B6 Ba1 Li2 S12 Sr1 (P1, #1) | PBE0 (remark: doubtful: it includes the strain energy of another functional's geometry) | LiBaB₃S₆–LiSrB₃S₆ mixing energy (Cc endmembers as reference) 0.243 meV/atom